Within DFT (PBEsol), rhombohedral FeNi [R-3m] is found to have a N(E) within ~0.2 eV of E_F of 0.918 states/eV per atom, an average band velocity magnitude at E_F of 3.448 10⁵ m/s, a spin polarization near the Fermi level of -44.26 %, a largest atomic spin magnetic moment of 2.379 μ_B, a MCA energy (positive for easy-axis anisotropy) of 0.119 meV/atom and a uniaxial magnetocrystalline anisotropy constant K_u (positive for easy axis) of 1.782 MJ/m³. Experimentally, Fe0.5Ni0.5 (alloy, Fm-3m) has an ordered moment of 2.6 μB (for Fe, neutron diffraction and magnetometry). Experimentally, FeNi (L1_0, P4/mmm) has a magnetic anisotropy constant of 1.3 MJ/m³ (298 K).

Within r2SCAN meta-GGA, CsVI6 [F-43m] is found to have a N(E) within ~0.2 eV of E_F of 1.281 states/eV per atom and a largest atomic spin magnetic moment of 1.377 μ_B.

trigonal Ti3CoPt2Si3 [P3m1] ((0001)-plane biaxial strain: +2%) was studied in OFR2, where its N(E) within ~0.2 eV of E_F equals 0.598 states/eV per atom.

trigonal NbVI6 [P-31m] ([11-20] axis strained uniaxially by +0.75%) was studied in rev-vdW-DF2, where its N(E) within ~0.2 eV of E_F equals 0.902 states/eV per atom, its spin polarization near the Fermi level equals 6.16 %, its largest atomic spin magnetic moment equals 2.166 μ_B, its ΔE vs. the undeformed cell equals 0.118 meV/atom and its σ (uniaxial, tension positive) equals 0.166 GPa.

orthorhombic SrYMg4Ir2 [Amm2] was studied in mBEEF, where its N(E) within ~0.2 eV of E_F equals 0.537 states/eV per atom.

Within r2SCAN meta-GGA, rhombohedral BaScB2O6 [R-3] ([1-100] axis strained uniaxially by +1%) is found to have a N(E) within ~0.2 eV of E_F of 0.495 states/eV per atom, a ΔE vs. the undeformed cell of 0.539 meV/atom and a σ (uniaxial, tension positive) of 1.351 GPa.

hexagonal Ti5Ta [P-62m] ([0001] axis strained uniaxially by -1.2%) was studied in HSE12s, where its N(E) within ~0.2 eV of E_F equals 0.957 states/eV per atom, its ΔE vs. the undeformed cell equals 1.702 meV/atom and its σ (uniaxial, tension positive) equals -2.788 GPa.

Within r2SCAN meta-GGA, Ir5Au [Cmmm] (+2% biaxial strain in the (100) plane, other dimensions held) is found to have a N(E) within ~0.2 eV of E_F of 1.329 states/eV per atom, a ΔE vs. the undeformed cell of 24.82 meV/atom and an average in-plane stress (tensile positive) of 12.71 GPa.

Fe5Ir [Amm2] was studied in SOGGA11 (remark: doubtful: the cell isn't fully relaxed), where its N(E) within ~0.2 eV of E_F equals 1.423 states/eV per atom and its largest atomic spin magnetic moment equals 0.126 μ_B.

orthorhombic TaMo6 [Fmmm] was studied in DFT-LDA, where its N(E) within ~0.2 eV of E_F equals 0.528 states/eV per atom.

tetragonal TaAg5 [P4/mmm] was studied in r2SCAN meta-GGA, where its N(E) within ~0.2 eV of E_F equals 0.550 states/eV per atom.

Within DFT-LDA, trigonal TaMoSi2C4 [P3m1] is found to have a N(E) within ~0.2 eV of E_F of 0.408 states/eV per atom.

hexagonal AgZn5 [P-62m] was studied in SOGGA, where its N(E) within ~0.2 eV of E_F equals 0.150 states/eV per atom, its VRH shear modulus G equals 56.76 GPa, its polycrystalline Young's modulus (Hill) equals 145.3 GPa, its second-order elastic constant C11 equals 177.1 GPa, its second-order elastic constant C13 equals 81.99 GPa and its second-order elastic constant C33 equals 183.9 GPa.

Within HSE06 hybrid DFT, hexagonal La6CoSn2 [P-62m] is found to have a N(E) within ~0.2 eV of E_F of 1.021 states/eV per atom.

Within BEEF-vdW, tetragonal TaRhCoCd [I-4m2] is found to have a N(E) within ~0.2 eV of E_F of 0.471 states/eV per atom and an average band velocity magnitude at E_F of 4.209 10⁵ m/s.

Within PBEsol+SOC, monoclinic Hf2Co3Ni4 [C2/m] is found to have a N(E) within ~0.2 eV of E_F of 0.949 states/eV per atom, a largest atomic spin magnetic moment of 1.031 μ_B and a maximum on-site orbital magnetic moment (absolute value) of 0.065 μ_B.

Within WC, orthorhombic Mn3Fe2Co2 [Fmmm] is found to have a N(E) within ~0.2 eV of E_F of 1.491 states/eV per atom, a spin polarization near the Fermi level of 10.93 % and a largest atomic spin magnetic moment of 2.701 μ_B.

Within DFT (PBEsol), cubic Co7Sn [Fm-3m] is found to have a N(E) within ~0.2 eV of E_F of 1.313 states/eV per atom, a spin polarization near the Fermi level of -67.43 % and a largest atomic spin magnetic moment of 1.680 μ_B.

orthorhombic ordered SrCuSi0.5Ge1.5 [Amm2] was studied in LDA+SOC, where its N(E) within ~0.2 eV of E_F equals 0.348 states/eV per atom.

Within mBEEF, tetragonal ScRh2CuB [P4/mmm] is found to have a N(E) within ~0.2 eV of E_F of 0.291 states/eV per atom.

Within r2SCAN+SOC, orthorhombic LiZr4In [Cmmm] is found to have a N(E) within ~0.2 eV of E_F of 0.886 states/eV per atom.

Within HSE12s, tetragonal ScPt3Ge [P4mm] is found to have a N(E) within ~0.2 eV of E_F of 0.321 states/eV per atom.

Within r2SCAN meta-GGA, orthorhombic Mg2La3Sn [Cmmm] ([010] axis strained uniaxially by -1.2%) is found to have a N(E) within ~0.2 eV of E_F of 0.908 states/eV per atom, a ΔE vs. the undeformed cell of 0.658 meV/atom and a σ (uniaxial, tension positive) of -0.505 GPa.

Within r2SCAN meta-GGA, orthorhombic BaPd2Cd [Pmmn] is found to have a N(E) within ~0.2 eV of E_F of 0.379 states/eV per atom.